1. Ba₂Au₂SnAs (No. 187): HSE06 (remark: doubtful: it includes the strain energy of another functional's geometry) ΔHf -0.86 eV/atom
2. GaSnO2 (R-3m): HISS+SOC theoretical Eg 0.00 eV
3. rutile-type IrO₂, -1% strain applied along the [100] axis: HISS theoretical Eg 0.00 eV [measured: unstrained IrO2 (rutile, P42/mnm): band gap 0 eV (metallic, no gap)]
4. 1T-TiS₂, +2% strain applied along the [112̄0] axis: HSE12s theoretical minimum direct band gap 1.200 eV
5. Ca2PtPd (Fm-3m): r²SCAN ΔHf -0.82 eV/atom
6. CsHgBiF6 (P312): r2SCAN+SOC conduction-band effective mass 2.95 m₀
7. Sn3Ge2Si3 (P3m1): WC theoretical Eg 0.00 eV
8. VWIrCu (Pmmm): PBEsol ΔHf -0.08 eV/atom
9. Ga₂PBi (No. 115), at the lattice parameters of Ga₂PSb: HSE06 theoretical Eg 0.19 eV
10. LaAgZn₂Al (No. 44): PBEsol (remark: without LO-TO splitting) highest Γ-point phonon frequency 255 cm^-1
11. LaAg₂InO₄ (No. 164): r²SCAN conduction-band effective mass 0.39 m₀
12. InSnBi (F-43m): LDA cell volume per atom 32.1 Å³/atom